optB86b-vdW on r2SCAN geometries predicts that vanadium impurity atoms dissolved in platinum dialuminide (Fm-3m) (chemical potentials bounded by the elemental phases or spontaneous vacancy formation, competing compounds not considered) (remark: the same calculation in r2SCAN missed its lab check) has an equilibrium activation energy of diffusion by Al vacancies, from its most stable site (Pt-rich) of 1.95 eV and an equilibrium activation energy of diffusion by Al vacancies, from its most stable site (Al-rich) of 3.28 eV.